Calculated properties

Formula	Space group	System	Method	Remark	Top optical phonon [cm-1]
MgCdZn2	I4/mmm	-	DFT-r2SCAN	without LO-TO splitting	227
Ga3AlPAs3	Pmm2, no. 25	uniaxial strain ε = +0.75% along [010]	DFT-r2SCAN	without LO-TO splitting	416